{"formula": "NaCl-type GaN with magnesium substituting for 18.8% of the cations and charge-balancing vacancies at 6.25% of the nitrogen positions", "case": "cell and ions relaxed to zero stress, single Ga39Mg9N45 SQS cell", "xc": "r2SCAN+rVV10", "remark": "this method missed its lab check", "energy relative to the wurtzite-type (B4) structure [meV per formula unit]": 440.1}